DFT results

Formula, Space group, Case, Theory, Remark, Result, expt.
Co2PtPd, "Pmmm, no. 47", AFM stacking of FM (110) layers, GGA-PBE, -, volume 13.4 A^3/atom, -
Ag2HgGe, "F-43m, no. 216", lattice fixed to that of Ag2HgSn, revTPSS, -, DOS near EF (about ±0.2 eV) 0.433 states/eV per atom; average Fermi velocity 8.544 10⁵ m/s, -
Na2VSi3O9, "R3, no. 146", -, r²SCAN, -, magnetization M 0.07 μ_B/atom, -
SiBr3, "C2/m, no. 12", "+1.12% shear, axes [100] and [010]", r²SCAN+D3(BJ), -, minimum optical phonon frequency ω_min at the Γ point (imaginary modes negative) 21.38 cm-1, -
HfO2, "C2/m, no. 12", "+1.6% (100) biaxial strain, out-of-plane dimension fixed", HSE06@PBE, -, calculated min. direct gap 6.965 eV, unstrained HfO2 (phase not stated): smallest direct gap 5.9 eV
LiBeP, "P4/nmm, no. 129", -, r²SCAN, doubtful: it includes the strain energy of another functional's geometry, enthalpy of formation -0.68 eV/atom, -
WVSeTe3, P3m1, +1.2% biaxial strain in the (0001) plane, LDA, -, magnetization M 0.12 μ_B/atom, -
ordered Sn0.25Si0.75, "R3m, no. 160", [11-20] axis strained uniaxially by +1%, GGA-PBEsol, -, strain energy 0.843 meV atom⁻¹; tension-positive uniaxial stress 1.123 GPa, -